[r²SCAN+rVV10] a single Cu adatom on graphene, unreacted with the surface (remark: this method missed its lab check): Eb = E_slab + E_atom − E_slab+atom = 0.62 eV
[r²SCAN + SOC] Pb₂Au [I4/mcm], DFT-r2SCAN optimised crystal structure: Sharvin conductance per unit area through the (001) plane = 0.396 ×10¹⁵ S/m², Sharvin conductance per unit area through the (100) plane = 0.441 ×10¹⁵ S/m², Sharvin conductance per unit area through the (110) plane = 0.456 ×10¹⁵ S/m², Sharvin conductance per unit area through the (101) plane = 0.421 ×10¹⁵ S/m², Sharvin conductance per unit area through the (111) plane = 0.438 ×10¹⁵ S/m²
[r²SCAN molecular dynamics] silicon carbide (SiC) [P6₃mc], C primary knock-on atom (PKA), polytype 4H, site: one of the inequivalent positions, coordination: 4 Si, cell: 192 atoms at 0 K, recoil direction: [-0.03 -0.97 1 0.8], angle to bonded-neighbor direction: 57°, impact parameter: 1.6 Å to Si lying 4.1 Å ahead: peak kinetic energy of any non-PKA atom (11.9 eV recoil) = 1.6 eV, peak kinetic energy of any non-PKA atom (14.3 eV recoil) = 2.1 eV, peak kinetic energy of any non-PKA atom (17.2 eV recoil) = 1.9 eV, peak kinetic energy of any non-PKA atom (20.6 eV recoil) = 2.5 eV, peak kinetic energy of any non-PKA atom (22.6 eV recoil) = 1.1 eV, peak kinetic energy of any non-PKA atom (24.8 eV recoil) = 1.1 eV
[optB88-vdW//rev-vdW-DF2] *Ru(C₂H₅)F₄ + *H → *RuF₄ + *C₂H₆ on Ru(0001) (remark: the same calculation in rev-vdW-DF2 missed its lab check; only an estimate, as no saddle converged): barrier height from the separately adsorbed reactants = 0.92 eV
[optB88-vdW//rev-vdW-DF2] dinickel silicide (Ni₂Si) [Pnma], (100) surface, outer planes as cut: Ni/Ni/Ni/Ni at depths of 0.0/0.6/1.1/1.7 Å, axes: 5.0 × 3.7 × 7.0 Å (remark: not checked against measurements): surface energy (at mid-range chemical potentials) = 2.65 J/m2
[optB88-vdW//rev-vdW-DF2] Ru(dmbd)(CO)2 adsorbed on Al-terminated RuAl(100), dmbd: 2,3-dimethylbutadiene (remark: the same calculation in rev-vdW-DF2 missed its lab check): energy of formation from Ru(s), CH₄(g), H₂O(g) and H₂(g) = 6.65 eV
[rev-vdW-DF2//r²SCAN+rVV10] amorphous HfO₂ with 6.7 OH/nm², reaction OH* + ethanedithiol → C2H5S2* + H2O (ethanedithiol = 1,2-ethanedithiol), 1.19 nm² supercell (remark: not checked against measurements; one patch of a glass that a learned potential made; the product isn't quite the equation's): final-state energy with products adsorbed, relative to reactants at infinite separation = -0.57 eV, E(separated products) − E(separated reactants) = -0.18 eV
[r²SCAN+rVV10] otherwise H-covered Si(001)-2×1, loss peak (mostly the Si-H stretch of SiH2 bonded to two Si) in the infrared difference spectrum (after less before, reacting groups only, field normal to the surface, 20 cm-1 line width) of the step Cl* + H* → HCl(g) (with one atom from each of two neighbouring top atoms that aren't dimerised (SiH-Cl and SiH-H); each site atom also has an outer H), 2.4 nm² cell (remark: not checked against measurements; this method's intensities are noisy on Si and Ge, and weak ones by twofold or more; the product may have lower forms): integrated IR intensity of a single line as high as the loss peak, per cell = 4.1 km/mol
[rev-vdW-DF2] bare Cu2O(111), ordered monolayer of the phosphonic acid C4H11O3P (R-PO(OH)2 → RPO3H* + H*, R = butyl, H* on a surface anion), 4.84 molecules per nm², 3 per cell (remark: not checked against measurements; a non-stoichiometric surface may be more stable; not every molecule is bonded to the surface; protons moved, so the layer isn't quite the equation's product; includes a rearrangement of the surface): SAM formation energy per molecule vs the unfunctionalized surface and gas-phase precursor (negative if exothermic) = -2.20 eV, grafting energy per unit area from the vapour onto the ungrafted surface (negative = favourable) = -10.6 eV/nm²
[BEEF-vdW on rescaled rev-vdW-DF2 geometries] MnP-type RhSi(011) slab in which one Rh atom 0.5 Å below the Si-terminated surface is replaced by Pt, b < a < c setting (remark: the same calculation in rev-vdW-DF2 missed its lab check on pure metals): formation energy of substitutional Pt on the Rh site (referenced to the elemental solids) = -0.02 eV, energy of the impurity at this site relative to the same kind of site 3.3 Å deep (negative means more stable here) = -0.21 eV
[r²SCAN-D4//ωB97X-D3(BJ)] gaseous Al(NMe2)3, name: tris(dimethylamido)aluminium (remark: not checked against measurements; the ion is at best metastable): EA_adiab = -0.01 eV, anion VDE = 0.72 eV
[ωB97M-V without VV10//ωB97X-D3(BJ)] gaseous Ir(NMe2)2, name: bis(dimethylamido)iridium: net dipole moment = 0.16 D
[HSE06 on r²SCAN geometries] non-crystalline In–Ga–Zn oxide with [In]:[Ga]:[Zn] = 3:1:2, O atom (bonded to 2 In and 1 Zn; 3.30 Å from the defect) at an O vacancy holding one H (charge -1; as H on metal; the missing O was bonded to 1 In, 1 Ga and 2 Zn; nearest metals Zn at 1.9 Å, Ga at 1.9 Å, Zn at 2.4 Å, In at 3.2 Å and Ga at 3.4 Å) (remark: such values missed their lab check; a learned potential made the glass; it may ionize in a larger cell; metals trap two of the electrons, and in HSE06 such forms are almost never as stable as charge +1): C_Q(¹⁷O) = 5.01 MHz
[HSE06] simple cubic antimony, DFT-r2SCAN optimised crystal structure (remark: without dispersion, so weakly bound layers or chains may lie too far apart; the lattice has imaginary phonons at 295 K in one or more functionals): ρ₀λ product (constant mean free path approximation) = 7.13 ×10⁻¹⁶ Ω m²
[r²SCAN+rVV10] clean (10-10) facet of wurtzite-phase ZnO, reaction Hf(NMe2)4 → Hf(NMe2)3* + NMe2* (dissociative adsorption), 1.34 nm² surface cell (remark: crowded by its periodic images; the saddle covers only a later part of the step): difference in zero-point energy between the transition state and the adsorbed state = -0.01 eV, difference in zero-point energy between the transition state and the separated reactants = -0.03 eV
[r²SCAN] amorphous In-Zn-O with In:Zn = 1:3, O atom (bonded to 4 Zn at 1.91 to 2.05 Å), quenched, defect-free, sample ID 1 (remark: such values missed their lab check; a learned potential made the glass): C_Q(¹⁷O) = -2.33 MHz, asymmetry ηQ of the quadrupole coupling tensor = 0.52